Calculated properties

Formula  Case  Functional  Remark  Result
amorphous In-Ga-Zn oxide (In:Ga:Zn = 4:1:1)  O atom (neighbours In at 2.09 Å (which has 6 O), In at 2.10 Å (5 O), In at 2.11 Å (6 O)), defect-free, quenched sample 5  HSE06 ΔSCF on r²SCAN geometries  not checked against measurements; a learned potential made the glass  core-level O 1s binding-energy shift (relative to its element's mean in the defect-free film) -0.42 eV
Al$_2$SiO$_5$/GaN(0001)  O atom (bonded to 1 Si at 1.67 Å and 2 Al at 1.76 to 1.79 Å; 3.1 Å from the defect's centre; 2.3 Å into the amorphous Al2SiO5 from the interface at the Ga face (0001) of GaN) at a Ga dangling bond (backed by three N) with added Cl (charge 0; 0.1 Å into the GaN from the interface at the Ga face (0001) of GaN) in a stack  HSE06 ΔSCF  atoms' shifts narrowly missed their lab check; one small model of the interface; includes a wider rearrangement of the stack  core-level O 1s binding-energy shift (relative to the same atom without the defect) 0.66 eV
monoclinic HfO2(010) between Mo(110) electrodes  added O atom (bonded to 2 Hf at 2.10 to 2.29 Å and 3 Mo at 2.19 to 2.27 Å; 1.5 Å outside the electrode's outer plane) at interstitial O (1.5 Å outside the electrode's outer plane) in a stack  r²SCAN ΔSCF  atoms' shifts narrowly missed their lab check; one small model of the interface; the shift's zero is unsure by a few tenths of an eV  core-level O 1s binding-energy shift (relative to the mean line 3 to 5.5 Å from the metal in the monoclinic HfO2(010) without the defect) 0.26 eV
rutile SnO$_2$(110) hydroxylated to 4.7 terminal OH and 4.7 bridging OH per nm²  O atom (in CHO2; bonded to C; accepting an H bond from O) of the adsorbed product of the step OH* + HCOOH → O2CH* + H2O, coverage 0.78 per nm²  PBEsol ΔSCF on r²SCAN+rVV10 geometries  not checked against measurements; the product may have lower forms  core-level O 1s binding-energy shift (relative to O bonded to C in gaseous HCOOH) -1.71 eV
a-Al$_2$O$_3$/a-InGa$_3$Zn$_2$O$_8$ stack  O atom (bonded to 1 H at 0.99 Å, 1 Al at 1.79 Å and 1 Ga at 2.04 Å; bonded to the added H; 0.8 Å into the amorphous InGa3Zn2O8 from the interface) at interstitial H (charge +1; 1.6 Å into the amorphous InGa3Zn2O8 from the interface) in a stack  PBEsol ΔSCF on HSE06 geometries  atoms' shifts narrowly missed their lab check; one small model of the interface  core-level O 1s binding-energy shift (relative to the mean line inside the amorphous InGa3Zn2O8 without the defect) 1.27 eV; initial-state part of the O 1s shift (relative to the mean line inside the amorphous InGa3Zn2O8 without the defect) 0.33 eV; final-state (screening) part of the O 1s shift (relative to the mean line inside the amorphous InGa3Zn2O8 without the defect) 0.94 eV
TiO$_2$(001) (anatase, hydroxylated, terminal OH at 4.7 nm⁻²)  O atom (in F2HOTi; bonded to H and Ti, and to Ti of the surface; donating an H bond to O) of the adsorbed product of the step O-TiF3* + H2O → O-TiF2(OH)* + HF (earlier: TiF4 binds at O-H and loses F as HF), coverage 0.78 per nm²  HSE06 ΔSCF on r²SCAN+rVV10 geometries  not checked against measurements; the real surface's full reconstruction is left out; the product may have lower forms  core-level O 1s binding-energy shift (relative to O bonded to 2 H in gaseous H2O) -3.09 eV
amorphous In-Ga-Zn oxide (In:Ga:Zn = 1:2:1)  random atom, defect-free  r²SCAN ΔSCF  not checked against measurements; a learned potential made the glass  core-level O 1s binding-energy shift (relative to its element's mean in the defect-free film, mean over the 7 sites where it's bonded to 2 In and 1 Ga) -0.37 eV; core-level O 1s binding-energy shift (relative to its element's mean in the defect-free film, mean over the 6 sites where it's bonded to 2 In, 1 Ga and 1 Zn) -0.17 eV; core-level O 1s binding-energy shift (relative to its element's mean in the defect-free film, mean over the 14 sites where it's bonded to 1 In and 2 Ga) 0.04 eV; core-level O 1s binding-energy shift (relative to its element's mean in the defect-free film, mean over the 4 sites where it's bonded to 1 In, 2 Ga and 1 Zn) 0.35 eV; core-level O 1s binding-energy shift (relative to its element's mean in the defect-free film, mean over the 8 sites where it's bonded to 1 In, 1 Ga and 1 Zn) -0.22 eV; core-level O 1s binding-energy shift (relative to its element's mean in the defect-free film, mean over the 4 sites where it's bonded to 1 In, 1 Ga and 2 Zn) -0.04 eV
hydroxylated hexagonal La2O3(0001), with 10.0 OH per nm²  surface O atom (bonded to 3 La, and to Al of the adsorbate; 0.3 Å below the adsorbate-free surface's top heavy atom) beside the adsorbed product of the step O-AlCl2* + H2O → O-AlCl(OH)* + HCl (earlier: AlCl3 monomer binds at O-H and loses Cl as HCl), coverage 0.83 per nm²  r²SCAN ΔSCF on r²SCAN+rVV10 geometries  its lab check passed, but had no case like this; one of several forms of this termination; the surface is metastable, as it has a lower form; the substrate's O line converged slowly; the product may have lower forms; a little less sure, as it converged slowly  core-level O 1s binding-energy shift (relative to the substrate's own line) 0.75 eV; final-state (screening) part of the O 1s shift (relative to the substrate's own line) 0.74 eV
Al$_2$O$_3$-covered, indium-terminated InP(001)  O atom (bonded to 2 Al at 1.80 to 1.81 Å and 1 In at 2.25 Å; 2.3 Å from the defect's centre; 1.1 Å into the amorphous Al2O3 from the interface) at an In dangling bond (backed by two P and one O) (charge +1; 0.6 Å into the InP from the interface) in a stack  r²SCAN ΔSCF on HSE06 geometries  atoms' shifts narrowly missed their lab check; one small model of the interface; the defect has rebonded away from its first site  core-level O 1s binding-energy shift (relative to the mean line inside the amorphous Al2O3 without the defect) -0.17 eV
amorphous ternary oxide containing indium and gallium in a mole ratio of 1 to 2  O atom (neighbours Ga at 1.86 Å (which has 4 O), Ga at 1.87 Å (3 O), In at 2.27 Å (6 O); 2.2 Å from the defect) at an O vacancy (charge 0; the missing O was bonded to 1 In and 2 Ga; nearest metals Ga at 1.2 Å, In at 2.2 Å, Ga at 2.6 Å, Ga at 2.8 Å and Ga at 3.5 Å)  LAK ΔSCF on r²SCAN geometries  not checked against measurements; a learned potential made the glass  core-level O 1s binding-energy shift (relative to its element's mean in the defect-free film) -0.25 eV
hydroxylated α-Al2O3(0001), with 15.3 bridging OH per nm²  O atom (in C4H10AlO4; bonded to C and Al; accepting an H bond from O) of the adsorbed product of the step O-AlMe(OiPr)* + O3 → O-Al(OiPr)(OOOMe)* (earlier: AlMe2(OiPr) monomer binds at O-H and loses Me as CH4), coverage 0.73 per nm²  HSE06 ΔSCF on r²SCAN+rVV10 geometries  not checked against measurements; the product may have lower forms  core-level O 1s binding-energy shift (relative to O bonded to C and Al in gaseous AlMe2(OiPr)) -2.10 eV
amorphous ternary oxide containing indium and gallium in a mole ratio of 1 to 5  O atom (neighbours Ga at 1.82 Å (which has 4 O), Ga at 1.89 Å (5 O), Ga at 1.89 Å (4 O); 3.89 Å from the defect) at interstitial H (charge -1; as H on metal; nearest metals Ga at 1.6 Å, Ga at 2.3 Å, Ga at 2.4 Å, Ga at 2.9 Å and In at 3.2 Å)  HSE06 ΔSCF on r²SCAN geometries  not checked against measurements; a learned potential made the glass; usually not the lowest form at this charge; without the cell's charged background, about 0.2 eV higher per unit of positive charge  core-level O 1s binding-energy shift (relative to its element's mean in the defect-free film) 0.07 eV